Computed values

Q: What does r2SCAN+rVV10 give for MoOF4 adsorbed on a full inhibitor layer of acetylacetone (enol) (bound by Hacac → C5H7O2* + ½ H2; 3.3 per nm²), less one molecule per cell, on bare molybdenum(110) (1.54 nm² cell)?
A: The closest Mo···Mo contact between the adsorbed molecule and the surface is 2.67 Å.